Calculated properties

Within DFT (PBEsol), Na2LiRh3O6 (C2/m) is found to have a mean nearest-neighbour (NN) distance of sodium for a coordination number of 6 of 2.323 angstrom and a mean nearest-neighbour (NN) distance of lithium for a coordination number of 6 of 2.290 angstrom.